## the gas-phase reaction Hf(vinyl)(OMe)3 → Hf(OMe)3 + vinyl
a collision-limit estimate on CCSD(T)//PBE0-D3(BJ) results
remark: not checked against measurements
upper bound on log10(k∞/s⁻¹) at 200 °C: -19.7
upper bound on log10(k∞/s⁻¹) at 300 °C: -12.8
upper bound on log10(k∞/s⁻¹) at 400 °C: -8.0

## 4H-SiC, complex of Sc replacing Si and F replacing C, 4H polytype, charge -1, spin 1/2, on the hexagonal site of Si and the quasi-cubic site of C, about Cs symmetry, nucleus: Si with 3 C at 1.87 to 1.94 Å, 2.84 Å from the atom with the most spin, mean of 2 alike
DD-PBE0 on HSE06 geometries results
spin-up minus spin-down electron count in the atom's Voronoi cell: 0.191 electrons

## m-ZrO2, complex of Mg replacing Zr and Hf replacing Zr, charge -1, spin 1/2, about C1 symmetry, nucleus: Zr with 7 O at 2.03 to 2.25 Å, 2.2 Å from the atom with the most spin
PBEsol on HSE06 geometries results
remark: this charge is never the stable one
e²qQ/h (⁹¹Zr): 12.4 MHz
spin-up minus spin-down electron count in the atom's Voronoi cell: -0.012 electrons

## ferroelectric orthorhombic HfO2, complex of Y replacing Hf and C replacing O, charge 0, spin 1/2, on the O site with 4 Hf at a mean 2.18 Å, about C1 symmetry, nucleus: Hf with 7 O at 1.99 to 2.26 Å, 4.54 Å from the atom with the most spin
PBEsol on HSE06 geometries results
remark: the electron may be partly the host's own; the isotropic part lacks core polarization
A_iso(¹⁷⁷Hf): 11.0 MHz
dipolar ¹⁷⁷Hf hyperfine coupling constant T (A∥ = a_iso + 2T): 1.09 MHz

## CHCHCCH(ads) → C2H2(ads) + CHC(ads) on NiAl(100) with Al termination
r²SCAN+rVV10//rev-vdW-DF2 results
remark: the same calculation in rev-vdW-DF2 missed its lab check
activation energy from the adsorbed reactant: 1.63 eV

## TaSi2 (No. 180), H bound to the Ta vacancy, H next to 2 Si and 1 Ta
r²SCAN results
Bader charge on H: -0.54 e
hydrogen atomic volume V from Bader partitioning: 5.2 Å³

## reaction Ir(acac)(CO)2* + H* → Ir(CO)2* + Hacac* on Ir(211) precovered with 5.5 H per nm², 1.82 nm² cell, Hacac: acetylacetone (enol), acac: acetylacetonate
harmonic transition-state theory on rev-vdW-DF2 results
remark: this method missed its lab check on clean surfaces' barriers; an adsorbed state may be short-lived; the barrier may be too low, as DFT didn't follow the whole path; DFT didn't follow the whole path; may be too fast, as any rise to the separated fragments isn't counted
base-10 logarithm of the per-site forward rate constant in s⁻¹ at 200 °C and unit coverages: 1.5
base-10 logarithm of the per-site forward rate constant in s⁻¹ at 300 °C and unit coverages: 3.6
base-10 logarithm of the per-site forward rate constant in s⁻¹ at 400 °C and unit coverages: 5.1

## amorphous 5:1:3 indium-gallium-zinc oxide, O atom (bonded to 2 Ga and 2 Zn; 2.64 Å from the defect) at interstitial H (charge -1; as H on metal; nearest metals Zn at 1.7 Å, Zn at 1.9 Å, In at 2.3 Å, Ga at 2.4 Å and Zn at 3.1 Å)
LAK on r²SCAN geometries results
remark: such values missed their lab check; a learned potential made the glass; usually not the lowest form at this charge
¹⁷O quadrupole coupling C_Q (eQV_zz/h): 2.80 MHz

## amorphous 1:1:2 indium-gallium-zinc oxide, H atom (neighbours Zn at 1.76 Å (which has 3 O), In at 2.02 Å (5 O), In at 2.37 Å (5 O); nearest O at 2.66 and 2.77 Å) at an O vacancy holding two H (charge +2; as one H on metal and a hydroxyl; the missing O was bonded to 2 In and 2 Zn; nearest metals Zn at 1.9 Å, In at 2.2 Å, In at 2.5 Å, Zn at 2.6 Å and Ga at 3.3 Å)
r²SCAN results
remark: such values missed their lab check, which had only other elements; a learned potential made the glass
²H QCC (C_Q): 0.038 MHz
ηQ: 0.17

## Ni/Rh(110) (single adatom)
PBEsol results
shortest interatomic distance to Rh at the top of the lowest hopping barrier: 2.31 Å
height h at the TS of the most favorable hop, above the top atom of the clean surface: 1.04 Å
Bader charge at the transition state of the lowest-barrier hop: 0.14 e
absolute Hirshfeld spin moment of the adatom at the saddle point of the easiest hop: 0.35 Bohr magnetons

## reaction MoH2(EtCp)2* → MoH2(cyclo[C(CHCH3)CHCHCHCH])(EtCp)* + H* on Mo(110) precovered with 9.1 H per nm², 1.75 nm² cell
RPBE//rev-vdW-DF2 results
remark: an adsorbate's ring lies on the surface, and has nearly left its metal
activation energy from the adsorbed reactant: 0.92 eV

## single Sc_Si defect in the first atomic layer of Ni/Si-terminated NiSi(010), axes b < a < c
rev-vdW-DF2 results
remark: this method missed its lab check on pure metals
energy to replace one silicon atom with scandium using the elemental solids as reservoirs: -0.97 eV
energy change on moving the impurity to this site from an equivalent site 5.0 Å below the surface: -1.26 eV